DFT results

## Ru2NiCu (R-3m), (11-20)-oriented surface, t_film = 7.8 Å
PBE results
near-Fermi-level density of states (DOS, window half-width ≈ 0.2 eV): 1.507 states/eV per atom

## beta-Sn (I41/amd), (110) surface, 10.3 Å film
RPBE results
near-Fermi-level density of states (DOS, window half-width ≈ 0.2 eV): 0.526 states/eV per atom

## copper chromium diselenide (R3m), (11-20)-oriented surface, t_film = 5.5 Å
PBEsol results
near-Fermi-level density of states (DOS, window half-width ≈ 0.2 eV): 0.452 states/eV per atom
spin polarisation near the Fermi level: 100 %
highest spin moment of any atom: 3.125 Bohr magnetons

## TiNbO4 (Cmmm)
PBE results
near-Fermi-level density of states (DOS, window half-width ≈ 0.2 eV): 0.599 states/eV per atom

## WCo (P-6m2), (11-20)-oriented surface, t_film = 8.1 Å
PBEsol results
near-Fermi-level density of states (DOS, window half-width ≈ 0.2 eV): 1.173 states/eV per atom
spin polarisation near the Fermi level: -16.82 %
highest spin moment of any atom: 0.761 Bohr magnetons

## GaVC2 (P3m1), (11-20) surface, 5.1 Å film
PBE results
near-Fermi-level density of states (DOS, window half-width ≈ 0.2 eV): 0.339 states/eV per atom

## TiNbRu2 (P4/mmm), (110) surface, 6.6 Å film
PBE results
near-Fermi-level density of states (DOS, window half-width ≈ 0.2 eV): 0.770 states/eV per atom

## AcH2 (Fm-3m)
r²SCAN+rVV10 results
near-Fermi-level density of states (DOS, window half-width ≈ 0.2 eV): 0.286 states/eV per atom
average v_F: 5.983 10⁵ m/s

## YCo2B2 (I4/mmm)
PBE results
near-Fermi-level density of states (DOS, window half-width ≈ 0.2 eV): 0.340 states/eV per atom

## titanium nitride, (110) slab, ca. 8 Å thick, outermost titanium exchanged for zirconium
WC results
near-Fermi-level density of states (DOS, window half-width ≈ 0.2 eV): 0.555 states/eV per atom

## LiAu3, (111) slab, ca. 9 Å thick, outermost gold exchanged for palladium
PBEsol results
near-Fermi-level density of states (DOS, window half-width ≈ 0.2 eV): 0.372 states/eV per atom

## Bi3Se4 (R-3m)
PBE+D3(BJ) results
near-Fermi-level density of states (DOS, window half-width ≈ 0.2 eV): 0.389 states/eV per atom

## CoNiGeSi (Pmc21), (010)-oriented surface, t_film = 5.8 Å
PBEsol results
near-Fermi-level density of states (DOS, window half-width ≈ 0.2 eV): 0.488 states/eV per atom

## TiNbSi2 (Immm), (100) surface, 3.6 Å film
PBE results
near-Fermi-level density of states (DOS, window half-width ≈ 0.2 eV): 1.151 states/eV per atom

## PbPd2As2 (P4/nmm)
PBEsol results
near-Fermi-level density of states (DOS, window half-width ≈ 0.2 eV): 0.456 states/eV per atom

## Pd2SiGe (Pmc21), (010) surface, 12.3 Å film
LDA results
near-Fermi-level density of states (DOS, window half-width ≈ 0.2 eV): 0.411 states/eV per atom

## W2Mo (P-3m1), (10-10) surface, 3.9 Å film
LDA results
near-Fermi-level density of states (DOS, window half-width ≈ 0.2 eV): 1.054 states/eV per atom

## MoNi (P4/mmm), (101) surface, 6.4 Å film
vdW-DF-cx results
near-Fermi-level density of states (DOS, window half-width ≈ 0.2 eV): 1.060 states/eV per atom

## iron(II) selenide (P4/nmm)
vdW-DF-C09 results
remark: doubtful
near-Fermi-level density of states (DOS, window half-width ≈ 0.2 eV): 0.738 states/eV per atom
average v_F: 2.454 10⁵ m/s

## CaAg (Cmcm), (100) surface, 4.0 Å film
LDA results
near-Fermi-level density of states (DOS, window half-width ≈ 0.2 eV): 0.414 states/eV per atom

## TiCrC2 (R-3m)
PBE results
near-Fermi-level density of states (DOS, window half-width ≈ 0.2 eV): 0.470 states/eV per atom
average v_F: 2.930 10⁵ m/s

## ordered TiGe0.5Si1.5 (P2/c), (010)-oriented surface, t_film = 8.3 Å
PBE results
near-Fermi-level density of states (DOS, window half-width ≈ 0.2 eV): 0.565 states/eV per atom

## NbPSe (Immm), (001)-oriented surface, t_film = 6.2 Å
r2SCAN results
near-Fermi-level density of states (DOS, window half-width ≈ 0.2 eV): 0.409 states/eV per atom

## Ga3Ge2 (R-3m), (10-11) surface, 10.5 Å film
PBE results
near-Fermi-level density of states (DOS, window half-width ≈ 0.2 eV): 0.402 states/eV per atom